First-principles data

At the rev-vdW-DF2 level, BF3* dissociation to BF2* + F* at the (111) surface of platinum shows a F-B distance in the transition state (breaking bond) of 4.06 Å, a magnitude of the transition state's imaginary frequency (rigid slab) of 59 cm-1, a net Bader charge on the adsorbate in the transition state of -0.40 e and a zero-point correction to the forward barrier of -0.07 eV.